First-principles data

- •O=Al2 center near the interface of a-Al2O3 with single-layer WSe2, 1.5 Å into the amorphous Al2O3 from interface 1, Fermi level at the VBM of monolayer WSe2, against H2 molecules: HSE06+D3(BJ) (remark: one site in one model; not checked against measurements) formation energy starting from the H-saturated site, charge state q = -1 1.44 eV
- aqueous cleavage of the B-O bond of B(OH)2-OSi(OH)3 (a cluster model of borosilicate glass) by NH2OH (by its O), extra explicit waters: 3, etchant: 1 M, mechanism: associative: LC-ωPBE-D3(BJ)/SMD//B3LYP-D4 (remark: this method missed its lab check) ΔG‡ at 25 °C (maximum rise in G from the reactants or any prior minimum) 52.3 kJ/mol, log10 of the pseudo-first-order Eyring rate constant per bond in s⁻¹ at 25 °C and 1 mol/L etchant 3.6
- reactant complex of the gas-phase ligand exchange MoO2(acac)2 + AlH3 → MoH(O)2(acac) + AlH2(acac), singlet; acac: acetylacetonate: ωB97X-V Al-O bond distance (bond that forms during the reaction) 3.37 Å, MBO(Al–O) for the bond formed during the reaction 0.00
- monoclinic P21/c Hf0.5Zr0.5O2 with 9.38% cation-site Mg doping and 4.69% of O sites vacant for charge compensation, zero pressure, one Zr15Hf14Mg3O61 SQS: DFT-LDA mean static k value at fixed strain 17.3, smallest principal component of the clamped static dielectric tensor 15.2, intermediate principal value of the clamped static dielectric tensor 18.0, largest principal low-frequency dielectric constant, clamped (fixed strain) 18.7
- CBrI⁻ formation by electron attachment to gas-phase CBr2I with loss of a neutral bromine atom: r2SCAN-D4//ωB97X-D3(BJ) (remark: not checked against measurements) reaction threshold energy from thermochemistry at 0 K 0.29 eV
- a-InGaZnO4 (6.9 OH/nm²), C atom (bonded to 3 H and C; one of 2 alike) of intact adsorbed iPrOH, θ = 0.86 nm⁻²: HSE06 ΔSCF on r2SCAN+rVV10 geometries (remark: its lab check passed, but had no case like this; one small patch, and a learned potential made the glass; the surface is metastable, as it has a lower form) C 1s core-level binding energy (CLBE, from the surface's pre-adsorption vacuum level, aligned to one measured peak) 290.22 eV
- cerium-doped ZrO2 in the polar Pca2_1 phase, Ce on 18.8% of cation sites, unstressed, a single quasi-random Zr26Ce6O64 supercell, uniform P reversal in which polar and spacer layers trade places: r2SCAN meta-GGA (remark: the same calculation in r2SCAN+rVV10 missed its lab check; real films switch at far lower fields) forward-switching intrinsic Ec, from the steepest gradient of the energy–polarization path 4.1 MV/cm, ideal coercive field from the steepest point of the switching energy profile, backward 4.6 MV/cm
- Si(001)-(2×1) slab with the remaining surface sites passivated by hydrogen, band of the Ge-Si stretch of SiH2 bonded to C and Ge (one mode per cell) at the reacting site after the step SiH3CH3(g) → SiH2CH3* + H* (at the two atoms of one dimer (bare Ge and bare Ge)), 2.4 nm² per periodic cell: r2SCAN+rVV10 (remark: the product may have lower forms) average length of the bonds undergoing the stretching vibration 2.384 Å, Cartesian force constant of the bonded pair projected onto the bond axis 8.3 eV/Å², portion of the band attributable to the stated motion 80 %
- single Cu adatom on Ta(110) with Mo in a quarter of its top layer: RPBE (remark: the same calculation in r2SCAN+rVV10 missed its lab check on metal adatoms; the added element's arrangement is assumed) E_ads (vs. isolated atom, negative = bound) -3.176 eV
- Al(CH3CH(CH2)CH3)(Me-amd)* → Al(CH3CH(CH2)CH3)* + Me-amd* on the Al/Co-terminated CoAl(110) surface, Me-amd: N,N'-dimethylacetamidinate: rev-vdW-DF2 Al–N distance in the transition state, breaking bond 2.62 Å, magnitude of the imaginary vibrational wavenumber at the saddle point, slab kept rigid 50 cm⁻¹, net QTAIM charge on the adsorbate in the transition state 0.20 e, ZPVE correction to the forward barrier height 0.00 eV
- aqueous cleavage of the Si-O bond of Si(C2H5)(OH)2-OSiH3 (a cluster model of a low-k film or a silane's monolayer) by HF2⁻, extra explicit waters: 3, etchant: 1 M, mechanism: associative: ωB97M-V/SMD//B3LYP-D4 (remark: this method missed its lab check; a lower path may exist) contribution of the gas-phase electronic energy to Δ‡G at T = 25 °C -107.5 kJ/mol, implicit solvation contribution to the free energy barrier at 25 °C 91.6 kJ/mol, zero-point energy contribution to the Gibbs free energy of activation at 25 °C 16.9 kJ/mol, ΔH_therm contribution to ΔG‡(25 °C) -4.6 kJ/mol, entropic barrier −TΔS‡ at 25 °C 64.7 kJ/mol
- reaction NiCp2* → Ni(Cp)* + (Cp)* on Ni-terminated δ-Ni2Si(100) (axes b < a < c): rev-vdW-DF2 (remark: DFT didn't follow the whole path; the saddle is mainly another motion than the bond's breaking) Ni–C distance in the transition state, breaking bond 2.04 Å, magnitude of the imaginary vibrational wavenumber at the saddle point, slab kept rigid 92 cm⁻¹, net QTAIM charge on the adsorbate in the transition state -0.25 e, ZPVE correction to the forward barrier height -0.14 eV